Computed values

- BiAuSr (I41md): HISS+SOC (remark: doubtful: it includes the strain energy of another functional's geometry) energy per atom referenced to the P-6m2 structure 43.95 meV atom⁻¹